Simulation summary

1. hexagonal Rh5Ge3(0001) [P6_3/mcm]: RPBE RPBE ΔE_ads(*C) 2.48 eV